Calculated properties

Within PET-OMat-S (machine-learned potential), Hf₂FeIr₂NiAl₂ (P4̄m2) is found to have an elastic stiffness c44 of 84.37 GPa, a VRH Poisson's ratio of 0.338, a speed of sound (longitudinal, polycrystalline) of 4.705 km s⁻¹, a transverse sound velocity vt of the polycrystalline aggregate of 2.328 km s⁻¹ and a Debye temperature from elastic constants of 316.1 K.
Rb2PbSe2O8 (R-3m) was studied in SevenNet-l3i5 (machine-learned potential), where its elastic stiffness c44 equals 14.34 GPa, its VRH Poisson's ratio equals 0.321, its speed of sound (longitudinal, polycrystalline) equals 3.219 km s⁻¹, its transverse sound velocity vt of the polycrystalline aggregate equals 1.652 km s⁻¹ and its Debye temperature from elastic constants equals 212.7 K.
Within HSE06, MnRhCoAl (F-43m) is found to have an elastic stiffness c44 of 90.40 GPa, a highest spin magnetic moment among all atomic sites of 4.021 Bohr magnetons, a VRH Poisson's ratio of 0.276, a speed of sound (longitudinal, polycrystalline) of 5.561 km s⁻¹, a transverse sound velocity vt of the polycrystalline aggregate of 3.094 km s⁻¹ and a Debye temperature from elastic constants of 432.5 K.
GaInS₂ (R3̄m) was studied in PBEsol, where its elastic stiffness c44 equals 16.76 GPa, its VRH Poisson's ratio equals 0.350, its speed of sound (longitudinal, polycrystalline) equals 4.114 km s⁻¹, its transverse sound velocity vt of the polycrystalline aggregate equals 1.976 km s⁻¹ and its Debye temperature from elastic constants equals 242.7 K.
Ag₈Cu (P3̄m1) was studied in SevenNet-l3i5 (machine-learned potential), where its elastic stiffness c44 equals 20.56 GPa, its VRH Poisson's ratio equals 0.387, its speed of sound (longitudinal, polycrystalline) equals 3.614 km s⁻¹, its transverse sound velocity vt of the polycrystalline aggregate equals 1.553 km s⁻¹ and its Debye temperature from elastic constants equals 201.5 K.
Zn₃HgS₂Se₂ (R3m) was studied in Stillinger-Weber (force field), where its elastic stiffness c44 equals 28.41 GPa, its VRH Poisson's ratio equals 0.321, its speed of sound (longitudinal, polycrystalline) equals 4.459 km s⁻¹, its transverse sound velocity vt of the polycrystalline aggregate equals 2.288 km s⁻¹ and its Debye temperature from elastic constants equals 269.5 K.
Within r2SCAN, L12 TiIr₃ (P = 2 GPa) is found to have an elastic stiffness c44 of 254.7 GPa, a VRH Poisson's ratio of 0.259, a speed of sound (longitudinal, polycrystalline) of 5.642 km s⁻¹, a transverse sound velocity vt of the polycrystalline aggregate of 3.220 km s⁻¹ and a Debye temperature from elastic constants of 440.0 K.
Mo₃WTi₂C₆ (P3̄m1) was studied in PET-OMAD-S (machine-learned potential), where its elastic stiffness c44 equals 179.6 GPa, its VRH Poisson's ratio equals 0.291, its speed of sound (longitudinal, polycrystalline) equals 7.442 km s⁻¹, its transverse sound velocity vt of the polycrystalline aggregate equals 4.043 km s⁻¹ and its Debye temperature from elastic constants equals 621.9 K.
Within PET-OMAD-S (machine-learned potential), TiTa₂SnC₄ (R3m) is found to have an elastic stiffness c44 of 111.1 GPa, a VRH Poisson's ratio of 0.268, a speed of sound (longitudinal, polycrystalline) of 6.292 km s⁻¹, a transverse sound velocity vt of the polycrystalline aggregate of 3.542 km s⁻¹ and a Debye temperature from elastic constants of 523.6 K.
Mn2Co3Ge (P-3m1) (at 6 GPa) was studied in MACE-MPA-0 (machine-learned potential), where its elastic stiffness c44 equals 87.52 GPa, its VRH Poisson's ratio equals 0.282, its speed of sound (longitudinal, polycrystalline) equals 6.288 km s⁻¹, its transverse sound velocity vt of the polycrystalline aggregate equals 3.463 km s⁻¹ and its Debye temperature from elastic constants equals 509.4 K.
Within SevenNet-l3i5 (machine-learned potential), Cs₂YScSe₄ (P3̄m1) is found to have an elastic stiffness c44 of 16.39 GPa, a VRH Poisson's ratio of 0.278, a speed of sound (longitudinal, polycrystalline) of 3.483 km s⁻¹, a transverse sound velocity vt of the polycrystalline aggregate of 1.933 km s⁻¹ and a Debye temperature from elastic constants of 202.9 K.
Within MACE-MPA-0 (machine-learned potential), MgCdZn₂O₄ (R3m) is found to have an elastic stiffness c44 of 28.21 GPa, a VRH Poisson's ratio of 0.353, a speed of sound (longitudinal, polycrystalline) of 5.460 km s⁻¹, a transverse sound velocity vt of the polycrystalline aggregate of 2.601 km s⁻¹ and a Debye temperature from elastic constants of 366.6 K.
TiSn₂O₆ (P3̄1m) was studied in MACE-MPA-0 (machine-learned potential), where its elastic stiffness c44 equals 116.9 GPa, its VRH Poisson's ratio equals 0.271, its speed of sound (longitudinal, polycrystalline) equals 6.980 km s⁻¹, its transverse sound velocity vt of the polycrystalline aggregate equals 3.914 km s⁻¹ and its Debye temperature from elastic constants equals 571.9 K.
Within MACE-MPA-0 (machine-learned potential), SbGa₃N₂P₂ (P3m1) is found to have an elastic stiffness c44 of 8.44 GPa, a VRH Poisson's ratio of 0.391, a speed of sound (longitudinal, polycrystalline) of 4.280 km s⁻¹, a transverse sound velocity vt of the polycrystalline aggregate of 1.810 km s⁻¹ and a Debye temperature from elastic constants of 238.6 K.
Ba2Al2O5 (P4/mmm) was studied in MACE-MPA-0 (machine-learned potential), where its elastic stiffness c44 equals 82.15 GPa and its VRH Poisson's ratio equals 0.257.
HgMg3S3Te (P3m1) was studied in PBEsol, where its elastic stiffness c44 equals 11.80 GPa, its VRH Poisson's ratio equals 0.372, its speed of sound (longitudinal, polycrystalline) equals 4.165 km s⁻¹, its transverse sound velocity vt of the polycrystalline aggregate equals 1.881 km s⁻¹ and its Debye temperature from elastic constants equals 214.1 K.
HfTiSi₂C₄ (P3m1) was studied in PET-OMat-S (machine-learned potential), where its elastic stiffness c44 equals 37.14 GPa, its VRH Poisson's ratio equals 0.324, its speed of sound (longitudinal, polycrystalline) equals 6.898 km s⁻¹, its transverse sound velocity vt of the polycrystalline aggregate equals 3.519 km s⁻¹ and its Debye temperature from elastic constants equals 504.7 K.
Within LDA, CsNa2P (Fm-3m) is found to have an elastic stiffness c44 of 0.68 GPa and a VRH Poisson's ratio of 0.414.
Co₃NiS₆ (R3̄) was studied in PET-OMat-S (machine-learned potential), where its elastic stiffness c44 equals 38.82 GPa, its VRH Poisson's ratio equals 0.274, its speed of sound (longitudinal, polycrystalline) equals 5.365 km s⁻¹, its transverse sound velocity vt of the polycrystalline aggregate equals 2.996 km s⁻¹ and its Debye temperature from elastic constants equals 403.9 K.
Within PBEsol, Ga₅P₂AsSb₂ (I4̄m2) (at the lattice parameters of In₅P₂AsSb₂) is found to have an elastic stiffness c44 of 28.90 GPa, a VRH Poisson's ratio of 0.025, a speed of sound (longitudinal, polycrystalline) of 3.643 km s⁻¹, a transverse sound velocity vt of the polycrystalline aggregate of 2.543 km s⁻¹ and a Debye temperature from elastic constants of 266.3 K.
NiAuSn₄ (P4/mmm) was studied in PET-OMat-S (machine-learned potential), where its elastic stiffness c44 equals 8.16 GPa, its VRH Poisson's ratio equals 0.412, its speed of sound (longitudinal, polycrystalline) equals 3.138 km s⁻¹, its transverse sound velocity vt of the polycrystalline aggregate equals 1.212 km s⁻¹ and its Debye temperature from elastic constants equals 142.8 K.
Zr2BiAs (R-3m) was studied in PET-MAD-S 1.6 (machine-learned potential), where its elastic stiffness c44 equals 60.88 GPa, its VRH Poisson's ratio equals 0.299, its speed of sound (longitudinal, polycrystalline) equals 4.266 km s⁻¹, its transverse sound velocity vt of the polycrystalline aggregate equals 2.285 km s⁻¹ and its Debye temperature from elastic constants equals 266.1 K.
Sn3ZnTe4 (R-3m) was studied in PET-MAD-S 1.6 (machine-learned potential), where its elastic stiffness c44 equals 20.42 GPa, its VRH Poisson's ratio equals 0.372, its speed of sound (longitudinal, polycrystalline) equals 2.963 km s⁻¹, its transverse sound velocity vt of the polycrystalline aggregate equals 1.337 km s⁻¹ and its Debye temperature from elastic constants equals 144.5 K.
Within PET-OMat-S (machine-learned potential), Mn₄VFeSi₂N₂ (I422) is found to have an elastic stiffness c44 of 76.83 GPa, a VRH Poisson's ratio of 0.280, a speed of sound (longitudinal, polycrystalline) of 6.849 km s⁻¹, a transverse sound velocity vt of the polycrystalline aggregate of 3.788 km s⁻¹ and a Debye temperature from elastic constants of 574.1 K.